uncovered TiN(100) vs. amorphous Si$_{3}$N$_{4}$ functionalized with NH$_{2}$ at 4.3/nm² and NH at 4.3/nm², initial uptake of RuO4 after the inhibitor acetylacetone (enol) (100 Pa; a layer with a one-molecule gap in each cell wherever it stays), precursor gas at 10 Pa / transition-state theory on rev-vdW-DF2//r2SCAN+rVV10 (no better than guessing on published processes) (remark: this method missed its lab check on sticking probabilities; first steps on ideal surfaces, not a film's selectivity; one patch of a glass that a learned potential made; the limits are for a further step that takes 1 s or no time; the slab has a lower form; this approach missed its lab check on selectivity; uptake on TiN(100) is rough) / lower limit of log10 of the uptake rate on TiN(100) over that on Si3N4 (350 °C): 7.8 / upper limit of log10 of the uptake rate on TiN(100) over that on Si3N4 (350 °C): 10.1